Task: estimate the r²SCAN result for TaSn (Pmm2).
Answer: net moment 0.0 μB per atom

Task: estimate the r2SCAN+rVV10 result for Sn2SiTe6 (P2_1/c).
Answer: net moment 0.0 μB per atom